Computed values

hydroxylated monoclinic HfO2(-111), with 2.3 terminal OH and 2.3 bridging OH per nm², band of the wag of H bonded to Hf and Si (mixed with the bend of SiH bonded to Hf and two O; bend of OH bonded to two Hf; the higher in wavenumber of 2 such; one mode per cell) at the reacting site after the step O-H* + SiH3(NSi2H6) → O-SiH3* + disilazane, 1.3 nm² cell by DFT (PBEsol) (remark: not checked against measurements; the product may have lower forms) => infrared intensity (per cell, field normal to the surface) 1.1 km/mol
(101) surface of α-cristobalite SiO2 with 4.9 Q³ silanols/nm², band of the bend of CH bonded to two C and Ir (the 2nd highest in wavenumber of 8 such; 2 modes per cell) at the reacting site after the step O-H* + Ir(EtCp)(cod) → O-Ir(cod)* + EtCpH (cod = 1,5-cyclooctadiene), 1.6 nm² cell by DFT (PBEsol) (remark: not checked against measurements; another conformer than in r2SCAN+rVV10; the product may have lower forms; rough, from few k-points) => infrared intensity (per cell, summed over both in-plane directions) 0.6 km/mol
clean Mo(110) surface, band of the in-plane vibration of H bonded to three Mo (the higher in wavenumber of 2 such; one mode per cell) at the reacting site after the step AlHMe2 → AlMe2* + H*, 1.1 nm² cell by rev-vdW-DF2 (remark: not checked against measurements; the product may have lower forms) => infrared intensity (per cell, field normal to the surface) 0.1 km/mol
(0001) surface of β-Si3N4 bearing 6.0 OH and 6.0 NH per square nanometer, band of the bend of OH bonded to Si (4 modes per cell) at the reacting site before the step O-H* + Hf(NMe2)4 → O-Hf(NMe2)3* + HNMe2, 1.5 nm² cell by DFT (PBEsol) (remark: not checked against measurements; rough, from few k-points) => infrared intensity (per cell, summed over both in-plane directions) 330 km/mol
Si(111) with each topmost Si atom capped by a single H, band of the bend of SiH bonded to three Si (2 modes per cell) at the reacting site before the step Si-H* + HfCl4 → Si-HfCl3* + HCl, 1.2 nm² cell by r2SCAN+rVV10 (remark: not checked against measurements) => infrared intensity (per cell, field normal to the surface) 0.0 km/mol
clean Ru(0001) surface, band of the antisymmetric C-H stretch of CH2 bonded to C and S (mixed with the antisymmetric C-H stretch of CH3 bonded to C; one mode per cell) at the reacting site after the step EtSH → SEt* + H* (EtSH dissociates at a bond to H), 1.0 nm² cell by r2SCAN+rVV10 (remark: not checked against measurements; the product may have lower forms) => infrared intensity (per cell, field normal to the surface) 0.0 km/mol
a-InGaZnO4 (6.9 OH/nm²), band of the Ga-O stretch of O bonded to Ga and Mo (mixed with the symmetric Mo-O stretch of O bonded to Ga and Mo; the lower in wavenumber of 2 such; one mode per cell) at the reacting site after the step O-H* + O-MoO2Cl* → (O)2MoO2* + HCl (earlier: MoO2Cl2 binds at O-H and loses Cl as HCl), 1.2 nm² cell by rev-vdW-DF2 (remark: not checked against measurements; one small patch, and a learned potential made the glass; the product may have lower forms) => infrared intensity (per cell, field normal to the surface) 5.3 km/mol
hydroxylated α-Al2O3(0001) surface with 15.3 bridging OH groups per nm², band of the bend of OH bonded to two Al (the 2nd highest in wavenumber of 3 such; one mode per cell) at the reacting site before the step Ru(dmbd)(CO)3 → Ru(dmbd)(CO)2* + CO (dmbd = 2,3-dimethylbutadiene), 1.4 nm² cell by DFT (PBEsol) (remark: not checked against measurements; less sure, as it couples to atoms that were held) => infrared intensity (per cell, field normal to the surface) 0.0 km/mol
(2×2)-O/Ir(111), 0.25 ML in fcc hollow sites, band of the skeletal bend at CH bonded to two C and Ru (mixed with the C-C stretch of CH bonded to two C and Ru; the highest in wavenumber of 3 such; one mode per cell) at the reacting site after the step Ru(EtCp)2 → C14H17Ru* + H* (Ru(EtCp)2 dissociates at a C-H bond of an ethyl's CH3), 1.0 nm² cell by r2SCAN+rVV10 (remark: not checked against measurements; the product may have lower forms) => infrared intensity (per cell, field normal to the surface) 0.2 km/mol
bare β-Ga2O3(010), band of the rock of CH3 bonded to Si (mixed with the antisymmetric Si-C stretch of CH3 bonded to Si; the 2nd highest in wavenumber of 3 such; 2 modes per cell) at the reacting site after the step SiMe3(NMe2) → SiMe3* + NMe2*, 1.4 nm² cell by rev-vdW-DF2 (remark: not checked against measurements; the product may have lower forms) => infrared intensity (per cell, field normal to the surface) 10 km/mol
hydroxylated monoclinic ZrO2(-111), with 4.5 bridging OH per nm², band of the antisymmetric Hf-O stretch of O bonded to Hf and Zr (mixed with the Zr-O stretch of O bonded to Hf and Zr; antisymmetric Zr-O stretch of O bonded to Hf and three Zr; 2 modes per cell) at the reacting site after the step O-H* + O-HfCl3* → (O)2HfCl2* + HCl (earlier: HfCl4 binds at O-H and loses Cl as HCl), 1.3 nm² cell by rev-vdW-DF2 (remark: not checked against measurements; the product may have lower forms; less sure, as it couples to atoms that were held) => infrared intensity (per cell, field normal to the surface) 6.1 km/mol
(10-10) face of AlN whose topmost Al atoms each carry one OH and whose topmost N atoms each carry one H, band of the symmetric Mo-O stretch of O bonded to Mo (one mode per cell) at the reacting site after the step O-H* + MoO2Cl2 → O-MoO2Cl* + HCl, 0.9 nm² cell by rev-vdW-DF2 (remark: not checked against measurements; the product may have lower forms) => infrared intensity (per cell, field normal to the surface) 0.0 km/mol
clean Rh(111) surface, band of the C-H stretch of CH3 bonded to two Rh (the lower in wavenumber of 2 such; one mode per cell) at the reacting site before the step Me* + H* → CH4 (earlier: CH4 dissociates at a bond to H), 1.0 nm² cell by rev-vdW-DF2 (remark: not checked against measurements) => infrared intensity (per cell, field normal to the surface) 1.9 km/mol
bare wurtzite ZnO(10-10), band of the Zn-O stretch of O bonded to Mo and Zn (mixed with the Zn-O stretch of O bonded to Mo and three Zn; one mode per cell) at the reacting site after the step MoO2Cl2 → MoO2Cl* + Cl*, 1.3 nm² cell by DFT (PBEsol) (remark: not checked against measurements; the product may have lower forms) => infrared intensity (per cell, field normal to the surface) 16 km/mol
bare Ge(001)-2×1, band of the bend of GeH bonded to B and two Ge (mixed with the rock of BH2 bonded to two Ge; the higher in wavenumber of 2 such; one mode per cell) at the reacting site after the step BH3(g) → BH2* + H* (at the two atoms of one dimer (bare Ge and bare Ge)), 2.6 nm² cell by r2SCAN+rVV10 (remark: not checked against measurements; other bonds also changed, which the equation doesn't show; the product may have lower forms) => infrared intensity (per cell, field normal to the surface) 0.0 km/mol